ScZr4 [I4/m] was studied in GGA-PBEsol, where its bulk modulus K equals 87 GPa. ZrTa [P4/nmm] was studied in SOGGA, where its bulk modulus K equals 130 GPa. LaScCu2 [P4/mmm] was studied in PET-OMat-S (machine-learned potential), where its bulk modulus K equals 66 GPa. Within PET-OMAD-S (machine-learned potential), Cd2Zn2SeTe3 [R3m] is found to have a bulk modulus K of 46 GPa. Within PET-OMat-S (machine-learned potential), PdIr7Si4 [I-42m] is found to have a bulk modulus K of 238 GPa. RhB [P-6m2] was studied in GGA-PBEsol, where its bulk modulus K equals 293 GPa. Within HSE12, CaMg5As4 [P-3m1] is found to have a bulk modulus K of 57 GPa. Within SevenNet-l3i5 (machine-learned potential), HgSnCl6 [R-3] is found to have a bulk modulus K of 22 GPa. ordered Cd0.5Hg0.25Zn0.25Se [Pmm2] was studied in MACE-MPA-0 (machine-learned potential), where its bulk modulus K equals 43 GPa. Within GGA-PBEsol, Ba2IrPdO6 [Fm-3m] (remark: not the ground state; doubtful) is found to have a bulk modulus K of 137 GPa. Cs4Na4PoTe3 [I4mm] was studied in GGA-PBEsol, where its bulk modulus K equals 16 GPa. NbAuAl [P63/mmc] was studied in HSE12, where its bulk modulus K equals 176 GPa. Within PET-OMat-S (machine-learned potential), TiRuGa [Imma] is found to have a bulk modulus K of 155 GPa. Within GGA-PBEsol, La2RuSe [P4/mmm] is found to have a bulk modulus K of 75 GPa. CaLa2InN [P4/mmm] was studied in HSE06, where its bulk modulus K equals 66 GPa. Pb3SrO4 [Cmmm] was studied in optB88-vdW, where its bulk modulus K equals 96 GPa.